First-principles data

* Ba2TiMnO6 (space group P4/mmm): BLYP (remark: not the ground state) net moment 0.3 μB/atom